| crystal | symmetry | system | method | remark | result | observed |
|---|---|---|---|---|---|---|
| Al6 Ga1 Hf4 Zn5 | Fmmm, no. 69 | intermediate pair configuration | r2SCAN+SOC | doubtful: the average over energy may be far from the value at the Fermi level itself, and can even change the other way | electronic DOS in a window of about ±0.4 eV centered on the Fermi energy 0.259 states/eV per atom | - |
| Ag5 Hf1 | P4/mmm, no. 123 | - | mBEEF | - | electronic DOS in a window of about ±0.4 eV centered on the Fermi energy 0.481 states/eV per atom | - |
| Al2 As2 In1 N1 | - | (11-20)-cut slab, thickness ≈ 8 Å, indices referred to the ordered cell, P substituted for the outermost As | r²SCAN | - | conduction band minimum below the vacuum level 4.37 eV | - |
| YIrGe | Pnma | (110) surface, 3.6 Å film | r²SCAN | - | surface energy γ 1.72 J/m² | - |
| Ca1 Pt4 Sn2 Y1 | P-6m2, no. 187 | (11-20) face, 9.0 Å thick | GGA-PBEsol | - | work function Φ 4.05 eV | - |
| nine-layer rhombohedral barium ruthenate | - | Ba-site La (site 2 of 2), 1 out of 6 | SevenNet-0 (machine-learned potential) | - | ΔE_sub -1.34 eV | - |
| wurtzite silicon carbide | - | Si-site Au, 2.78% Au substitution | DD-PBE0 | doubtful: the moment doesn't fit the electron count, so bands are partly filled on this k-mesh | theoretical largest spacing between adjacent energy levels near the Fermi level 1.606 eV; theoretical HOMO-LUMO gap 0.000 eV; cell spin magnetic moment 1.499 μB; highest spin moment of any atom 0.314 μB | undoped SiC (2H, P63mc): band gap = 3.2 eV |
| ordered Mg2PdGa0.5Al0.5 | P-6m2, no. 187 | (11-20) face, 6.6 Å thick | GGA-PBEsol | - | electronic DOS in a window of about ±0.2 eV centered on the Fermi energy 0.436 states/eV per atom | - |
| LiMgPdSn-type TiFeCoSn | - | (110) face, 8.5 Å thick | r²SCAN | doubtful | net magnetization 0.76 μB per atom | - |
| Au1 Fe2 Pd3 | P4/mmm, no. 123 | (110) face, 3.9 Å thick | GGA-PBEsol | - | surface energy γ 1.91 J/m² | - |
| Fe4 Mo1 | I4/mmm, no. 139 | (101) face, 8.4 Å thick | r²SCAN | doubtful | mean nearest-neighbor separation 2.451 Å; distance between the top and bottom atomic planes of the slab 7.739 Å; minimum nearest-neighbour distance 2.394 Å | - |
| Co5 Te6 | R-3, no. 148 | (10-11) face, 5.4 Å thick | r²SCAN | - | work function Φ 4.59 eV | - |
| BaSn3 | - | (0001) film, about 8 Å thick, with Pb for the outermost Sn | GGA-PBEsol | - | mean nearest-neighbor separation 3.256 Å; out-of-plane distance between the outermost atoms 5.511 Å; nearest-neighbour separation between a substitutional atom and the host film 3.300 Å | - |
| A15 V3Ge | Pm-3n | Cd substituting for Ge, 1 in 8 | r²SCAN | - | ΔE_sub 2.80 eV | - |
| Ca1 H6 N3 Rb1 | C2/c, no. 15 | neutral vacant H site (site 2 of 3), 44-atom host supercell | HISS | doubtful | theoretical largest spacing between adjacent energy levels near the Fermi level 3.631 eV | - |
| Bi3 O2 Sr7 | I4/mmm, no. 139 | neutral vacant O site, 24-atom host supercell | r²SCAN | - | average outward breathing displacement of the defect's nearest neighbours 0.074 Å; largest displacement magnitude among host-lattice atoms 0.123 Å | - |